First-principles data

triclinic C$_{11}$H$_{9}$F$_{2}$N$_{5}$OS (space group P-1) | r2SCAN+rVV10 shifted to the HSE06 gap | calculated onset–gap separation (E$_{onset}$ − E$_{gap}$): 0.02 eV | lowest photon energy with direct absorption coefficient α$_{dir}$ ≥ 10 μm⁻¹: 2.65 eV | α$_{direct}$ at λ = 589 nm: 0.00 per μm | ideal solar conversion efficiency of a 0.5 micron thick PV cell without phonon-assisted absorption: 10.1 %
orthorhombic Ca$_{3}$SbAs (space group Pmmn) | r2SCAN+rVV10 shifted to the HSE06 gap | calculated onset–gap separation (E$_{onset}$ − E$_{gap}$): 0.48 eV | lowest photon energy with direct absorption coefficient α$_{dir}$ ≥ 10 μm⁻¹: 2.17 eV | α$_{direct}$ at λ = 589 nm: 6.6 per μm | ideal solar conversion efficiency of a 0.5 micron thick PV cell without phonon-assisted absorption: 18.6 %
Na3Y2UTe6 (space group C2/m) | r2SCAN+rVV10 shifted to the HSE06 gap | calculated onset–gap separation (E$_{onset}$ − E$_{gap}$): 0.02 eV | lowest photon energy with direct absorption coefficient α$_{dir}$ ≥ 10 μm⁻¹: 3.51 eV | α$_{direct}$ at λ = 589 nm: 3.2 per μm | ideal solar conversion efficiency of a 0.5 micron thick PV cell without phonon-assisted absorption: 30.5 %
tetragonal Sr$_{2}$Ba$_{2}$Sb$_{2}$S (space group I4/mmm) | r2SCAN+rVV10 shifted to the HSE06 gap | calculated onset–gap separation (E$_{onset}$ − E$_{gap}$): 0.13 eV | lowest photon energy with direct absorption coefficient α$_{dir}$ ≥ 10 μm⁻¹: 2.06 eV | α$_{direct}$ at λ = 589 nm: 13 per μm | ideal solar conversion efficiency of a 0.5 micron thick PV cell without phonon-assisted absorption: 28.2 %